Simulation summary

crystal, space group, case, functional, result
CsCl-type RhAl, -, at 6 GPa, r²SCAN, "average DOS within approximately ±0.2 eV of the Fermi level 0.226 states/eV per atom; average Fermi velocity 6.343 10⁵ m/s; orientationally averaged unscreened plasma frequency 5.040 eV; product of resistivity and electron mean free path, averaged over directions 17.28 10⁻¹⁶ Ω m²"
Hf2Pd, I4/mmm, -, PBE, average DOS within approximately ±0.2 eV of the Fermi level 0.659 states/eV per atom; average Fermi velocity 4.468 10⁵ m/s
NiCu, P4/mmm, in the IrCu lattice, LDA, average DOS within approximately ±0.2 eV of the Fermi level 1.453 states/eV per atom; average Fermi velocity 2.352 10⁵ m/s; spin polarisation in the vicinity of the Fermi level -33.58 %; maximum atom-resolved spin moment 0.171 μ_B; orientationally averaged unscreened plasma frequency 5.154 eV; in-plane Drude plasma frequency 5.319 eV
NbN, P-62m, -, r²SCAN, average DOS within approximately ±0.2 eV of the Fermi level 0.126 states/eV per atom
alpha-Sn, Fd-3m, -, MS2, average DOS within approximately ±0.2 eV of the Fermi level 0.045 states/eV per atom
Sc2PC2, I4/mmm, -, r2SCAN+rVV10, average DOS within approximately ±0.2 eV of the Fermi level 0.280 states/eV per atom
rock salt ZrC, -, -, LDA, average DOS within approximately ±0.2 eV of the Fermi level 0.150 states/eV per atom; average Fermi velocity 5.638 10⁵ m/s
NbTaMo2, Fm-3m, -, RPBE, average DOS within approximately ±0.2 eV of the Fermi level 0.590 states/eV per atom; average Fermi velocity 7.975 10⁵ m/s